{"formula": "In5N2P2Sb", "sg": "I-4m2, #119", "case": "(100) face, 5.9 Å thick film", "xc": "DFT (r2SCAN)", "work function [eV]": 4.3}
{"formula": "Nb2HfSi2", "sg": "P4/mbm, #127", "case": "(100) face, 6.8 Å thick film", "xc": "r2SCAN+SOC", "work function [eV]": 4.1}
{"formula": "BiSnSe", "sg": "P3m1, #156", "case": "ultrathin sheet, thickness of 2 layers", "xc": "hybrid DFT (HSE06)", "remark": "doubtful", "work function [eV]": 3.6}
{"formula": "Mg3TiRh4", "sg": "R-3m", "case": "(11-20) surface, 10.9 Å film", "xc": "BEEF-vdW", "work function [eV]": 4.4}
{"formula": "VTi4Ge3", "sg": "I4/mcm, #140", "case": "(101) face, 6.6 Å thick film", "xc": "hybrid DFT (HSE06)", "work function [eV]": 3.8}
{"formula": "Al4CuPt", "sg": "C2/m, #12", "case": "(001) face, 14.1 Å thick film", "xc": "DFT (PBEsol)", "work function [eV]": 4.5}
{"formula": "Nb2Ta2C3", "case": "(11-20) thin film, slab thickness of about 8 Å, indexed in the ordered cell, Ta atoms nearest the surface replaced with Ti", "xc": "DFT (PBEsol)", "work function [eV]": 3.5}
{"formula": "Ni5GaSe2", "sg": "I4/mmm", "case": "sheet, 2 layers", "xc": "r2SCAN+rVV10", "work function [eV]": 4.9}
{"formula": "TiTaMo4", "sg": "Cmmm", "case": "(010) surface, 19.1 Å film", "xc": "DFT (r2SCAN)", "work function [eV]": 3.9}
{"formula": "AlNi4", "case": "(001) thin film, about 7 Å thick, with gallium in place of the outermost aluminum", "xc": "DFT (r2SCAN)", "remark": "doubtful: the cells may be in different spin or electronic states, so their differences needn't come from the stated change", "work function [eV]": 4.8}
{"formula": "L21 AlCu2Sc", "case": "(110) face, 6.5 Å thick film", "xc": "AM05", "work function [eV]": 3.5}
{"formula": "CaMgPt2Al", "sg": "I-4m2", "case": "(100) surface, 10.2 Å film", "xc": "DFT (r2SCAN)", "work function [eV]": 3.7}
{"formula": "Pt2S3Se", "case": "P substituting for S (site 3 of 3) in a sheet, 1 in 18", "xc": "DFT (PBEsol)", "remark": "doubtful", "work function [eV]": 5.7}
{"formula": "In4Ir5Fe", "sg": "P4/mmm, #123", "case": "(110) face, 8.5 Å thick film", "xc": "DFT (r2SCAN)", "work function [eV]": 4.7}
{"formula": "IrCr", "sg": "P4/mmm, #123", "case": "(101) face, 4.3 Å thick film", "xc": "DFT (PBEsol)", "work function [eV]": 5.1}
{"formula": "Pt3Au", "sg": "Pmmm", "case": "(110) surface, 11.4 Å film", "xc": "AM05", "work function [eV]": 5.6}
{"formula": "ReWSe4", "sg": "Pmmn, #59", "case": "ultrathin sheet, thickness of 2 layers", "xc": "HSE06+D3(BJ)", "work function [eV]": 4.2}
{"formula": "TiHf2S4Se2", "case": "neutral point defect V_S (next to 3 Hf) in a sheet, 27 atoms/cell", "xc": "DFT (PBEsol)", "remark": "doubtful", "work function [eV]": 5.2}
{"formula": "NiAs-type niobium monosulfide", "sg": "P63/mmc, #194", "case": "(10-10) face, 14.1 Å thick film", "xc": "r2SCAN+D3(BJ)-ATM", "work function [eV]": 4.2}
{"formula": "Al2Ni", "sg": "C2/m, #12", "case": "(100) face, 6.4 Å thick film", "xc": "DFT-LDA", "work function [eV]": 4.6}
{"formula": "RuAg2Br6", "sg": "R-3, #148", "case": "ultrathin sheet, thickness of 2 layers", "xc": "BEEF-vdW", "work function [eV]": 6.5}
{"formula": "Sc4AsS3", "sg": "I4/mmm", "case": "(100) surface, 13.1 Å film", "xc": "DFT (r2SCAN)", "work function [eV]": 3.0}
{"formula": "TiZr2Mg", "sg": "P4/mmm, #123", "case": "(110) face, 6.4 Å thick film", "xc": "DFT (r2SCAN)", "work function [eV]": 3.7}
{"formula": "Y2LaMg5", "sg": "I4/mmm, #139", "case": "(100) face, 10.6 Å thick film", "xc": "hybrid DFT (HSE06)", "work function [eV]": 3.5}
{"formula": "CuPt4Nb5", "sg": "P4/mmm, #123", "case": "(110) face, 7.9 Å thick film", "xc": "SG4", "work function [eV]": 4.3}
{"formula": "Ag6Sr2Ba", "sg": "P6/mmm, #191", "case": "(10-10) face, 7.1 Å thick film", "xc": "DFT (r2SCAN)", "work function [eV]": 3.3}
{"formula": "IrZrBa", "sg": "P4/nmm, #129", "case": "(100) face, 14.0 Å thick film", "xc": "vdW-DF3-opt1", "work function [eV]": 2.9}
{"formula": "ZrHf2C2N", "sg": "P-3m1, #164", "case": "(11-20) face, 8.1 Å thick film", "xc": "DFT (PBEsol)", "work function [eV]": 3.4}
{"formula": "SnAu9", "sg": "C2/m, #12", "case": "(100) face, 14.0 Å thick film", "xc": "DFT (r2SCAN)", "work function [eV]": 5.0}
{"formula": "Ti4TaRu5", "sg": "P4/mmm", "case": "(110) surface, 6.5 Å film", "xc": "AM05", "work function [eV]": 4.2}
{"formula": "Rh3RuHf4", "sg": "I4/mmm, #139", "case": "(100) face, 11.3 Å thick film", "xc": "DFT (r2SCAN)", "work function [eV]": 4.2}
{"formula": "Cu4Pd4Pt", "sg": "I4/mmm, #139", "case": "(100) face, 8.0 Å thick film", "xc": "DFT-LDA", "work function [eV]": 5.0}